With DFT-r2SCAN, we obtain for PdAuSb [I4mm] a mean atomic volume of 18.8 A^3/atom.
Calculations on CrV₃S₆ [P1̄] with DFT-r2SCAN yield a mean atomic volume of 17.0 A^3/atom.
Calculations on Sr₂Ca₂Co₃FeO₁₂ [Pm] with DFT-HSE06 yield a size of the largest magnetic moment inside any iron atomic sphere of 3.44 μB, a size of the largest magnetic moment inside any cobalt atomic sphere of 2.63 μB and a size of the largest magnetic moment inside any oxygen atomic sphere of 0.21 μB.
Calculations on Cu₅Mn₂O₂(PO₄)₄ [C2] with r²SCAN+U yield an E_hull of 2 meV/atom and a calculated density of 4.27 g cm⁻³.
With DFT-r2SCAN, we obtain for Mg2Pt2Zn3 [C2/m] a C46 of -11.2 GPa.
Calculations on MgHfPtZn [F4̄3m] with DFT-r2SCAN yield a compression modulus of 134 GPa.
With DFT-r2SCAN, we obtain for Na₃Mn₂TaS₆ [C2/m] an electron effective mass m* of 1.10 m₀.
Calculations on SmYNCl₃ [C2/m] with DFT-r2SCAN (remark: 4f levels left out) yield a calculated band-gap energy of 2.36 eV.
Calculations on palladium diselenide [Cmce] with r²SCAN+rVV10 yield a resistivity × MFP, worst axis of 53.7 ×10⁻¹⁶ Ω m².
With DFT-r2SCAN, we obtain for Ta3Mn2Rh [P4/mmm] a wavelength of the dip in R(λ) of 730 nm and a reflectance at the local minimum of the reflection spectrum of 53 %.
With r²SCAN+rVV10, we obtain for C16H13NO7Zn [P-1] a calculated density of 1.88 g cm⁻³.
With r²SCAN+rVV10, we obtain for Ba₆As₂NS [P2₁/c] a total magnetic moment per atom of 0.10 Bohr magnetons per atom.